* a-SiO2 (4.1 OH/nm²), reaction OH* + PhCOOH → C7H5O2* + H2O (PhCOOH = benzoic acid), 1.45 nm² supercell, gas pressure 10 Pa: transition-state theory on rev-vdW-DF2//r²SCAN+rVV10 (remark: this method missed its lab check on sticking probabilities; an unconfirmed saddle; one patch of a glass that a learned potential made; the slab has a lower form; with estimated vibrations) log₁₀ of the net reaction rate per surface site (s⁻¹) at 150 °C, side reactions ignored 0.0, log₁₀ of the net reaction rate per surface site (s⁻¹) at 250 °C, side reactions ignored 0.2, log₁₀ of the net reaction rate per surface site (s⁻¹) at 350 °C, side reactions ignored 0.1, log₁₀ of the net reaction rate per surface site (s⁻¹) at 450 °C, side reactions ignored 0.0
* bare ruthenium(0001), reaction Hf(OtBu)4 → C16H35HfO4* + H* (by C-H scission; Hf(OtBu)4 = tetrakis(tert-butoxo)hafnium) at a full inhibitor layer of butylphosphonic acid (bound by BuPO3H2 → PC4H10O3* + ½ H2; 5.7 per nm²), less one molecule per cell,, 1.57 nm² supercell, gas pressure 10 Pa: transition-state theory on r²SCAN+rVV10 (remark: not checked against measurements; from a constrained structure, not a true saddle; the final products' energy is unknown; the reference layer relaxed to a lower form; with estimated vibrations) log₁₀ of the net reaction rate per surface site (s⁻¹) at 150 °C, side reactions ignored -39.6, log₁₀ of the net reaction rate per surface site (s⁻¹) at 250 °C, side reactions ignored -33.1, log₁₀ of the net reaction rate per surface site (s⁻¹) at 350 °C, side reactions ignored -28.7
* a-TiO2 (4.1 OH/nm²), reaction O-H* + Mo(NtBu)2(NMe2)2 → O-Mo(NtBu)2(NMe2)* + HNMe2 (Mo(NtBu)2(NMe2)2 = bis(tert-butylimido)bis(dimethylamido)molybdenum), 1.46 nm² supercell, gas pressure 10 Pa: transition-state theory on rev-vdW-DF2//r²SCAN+rVV10 (remark: this method missed its lab check on sticking probabilities; a lower path may exist; one patch of a glass that a learned potential made; with estimated vibrations) log₁₀ of the net reaction rate per surface site (s⁻¹) at 150 °C, side reactions ignored 4.1, log₁₀ of the net reaction rate per surface site (s⁻¹) at 250 °C, side reactions ignored 3.4, log₁₀ of the net reaction rate per surface site (s⁻¹) at 350 °C, side reactions ignored 2.0, log₁₀ of the net reaction rate per surface site (s⁻¹) at 450 °C, side reactions ignored 0.9
* a-HfO2 (6.7 OH/nm²), reaction [C4H9O3P]H* + Hf(NMe2)4 → [C4H9O3P]Hf(NMe2)3* + HNMe2 (Hf(NMe2)4 = tetrakis(dimethylamido)hafnium) at a full inhibitor layer of butylphosphonic acid (bound by BuPO3H2 + OH* → PC4H10O3* + H2O; 3.3 per nm²), less one molecule per cell,, 1.19 nm² supercell, gas pressure 10 Pa: transition-state theory on ωB97M-V//r²SCAN+rVV10 (remark: not checked against measurements; from a constrained structure, not a true saddle; one patch of a glass that a learned potential made; the top may be a constrained point on the way into the layer; the true top may be higher; with estimated vibrations) log₁₀ of the net reaction rate per surface site (s⁻¹) at 150 °C, side reactions ignored 0.9, log₁₀ of the net reaction rate per surface site (s⁻¹) at 250 °C, side reactions ignored -0.5, log₁₀ of the net reaction rate per surface site (s⁻¹) at 350 °C, side reactions ignored -1.5